Calculated properties

pyrochlore La₂Ti₂O₇; MACE-MPA-0 (machine-learned potential); formation energy: -3.46 eV per atom
Co₃Au₃Sn₂ (R3̄m); r²SCAN+rVV10; net magnetic moment: 0.56 μB per atom
La₂Ge (P6₃/mmc); SevenNet-0 (machine-learned potential) (remark: without LO-TO splitting); highest zone-center phonon frequency: 106 cm⁻¹
L21 Ru₂FeSn; rev-vdW-DF2; formation energy: 0.03 eV per atom
CdSbSnCl (Pmmn); PET-OMAD-S (machine-learned potential); lowest optical phonon at the zone centre (negative if imaginary): -41.35 cm⁻¹
Ti2Mo3Ni (P3m1), at 10 GPa; PBEsol; volume: 14.2 Å³ per atom
KBiTi₂O₆ (Amm2), at 8 GPa; PET-OMAD-S (machine-learned potential); volume: 11.5 Å³ per atom
Hf₂ZrCN₂ (Imm2), +1% biaxial strain in the (001) plane; PBEsol; density of states within about 0.2 eV of the Fermi level: 0.260 states/eV per atom
AlAsO4 (P3121); HSE03; calculated smallest direct gap: 5.486 eV
AuAl (R-3m); PBEsol+SOC; density of states within about 0.2 eV of the Fermi level: 0.358 states/eV per atom; mean Fermi velocity: 10.17 10⁵ m/s
CdCuO₂ (R3m), +1% uniaxial strain along [0001], other dimensions held; PBE; mean distance to the nearest neighbour: 2.044 Å; shortest distance from Cu to its first shell of neighbours: 1.979 Å; longest distance from Cu to its first shell of neighbours: 2.032 Å
In4GaP5 (Imm2), -1.2% uniaxial strain along [001]; r2SCAN; volume: 24.5 Å³ per atom
defect chalcopyrite CdGa2Se4 (I-4), -1.5% biaxial strain in the (001) plane; PBE; calculated band gap: 1.32 eV [observed: unstrained CdGa2Se4 (I-4): band gap = 2.43 eV (single crystal, photoelectric measurements)]
Mo₄S₅Se₃ (P3m1), +1% biaxial strain in the (0001) plane; PBE+D3(BJ); lowest optical phonon at the zone centre (negative if imaginary): 20.96 cm⁻¹
PbAl2HfO6 (R32); SevenNet-0 (machine-learned potential); lowest optical phonon at the zone centre (negative if imaginary): -231.2 cm⁻¹
Sr₂Ca₂As₂O (Imm2); r2SCAN (remark: without LO-TO splitting); highest zone-center phonon frequency: 413 cm⁻¹